DFT results

homogeneous gas reaction in which TaHF4 and AlH3 swap ligands to yield TaH2F3 and AlH2F; ωB97M-V//ωB97X-D3(BJ) (remark: not checked against measurements); Δ_rH(298 K): -2.0 kJ/mol; reaction free energy ΔG at 100 °C and 1 bar: -7.1 kJ/mol; reaction free energy ΔG at 200 °C and 1 bar: -8.4 kJ/mol; reaction free energy ΔG at 300 °C and 1 bar: -9.6 kJ/mol; reaction free energy ΔG at 400 °C and 1 bar: -10.8 kJ/mol